[r2SCAN+rVV10] AgCuI2 in I-42d, no. 122: formation energy = -0.2 eV/atom
[r2SCAN+U] InGaV2O6 in C2/m, no. 12: formation energy = -2.3 eV/atom
[r2SCAN] La3CrTiN6 in Cm, no. 8: formation energy = -1.4 eV/atom
[r2SCAN] LiZnMoO4F in Pnnm, no. 58, no spin: formation energy = -2.2 eV/atom